Calculated properties

## clean Cu(111) single-crystal surface, ordered monolayer of the carboxylic acid C5H10O2 (R-COOH → RCOO* + ½ H2, R = butyl), 4.55 molecules per nm², 1 per cell
BEEF-vdW on rev-vdW-DF2 geometries results
remark: not checked against measurements
ΔE_rxn per molecule (vs uncoated surface + gas, negative if favourable): -0.65 eV
bare-surface work function Φ_0: 4.97 eV